Simulation summary

Compound & Space group & Theory & Enthalpy of formation [eV atom⁻¹] \\
\hline
Sc2SbTe & P-6m2 & r²SCAN & -1.29 \\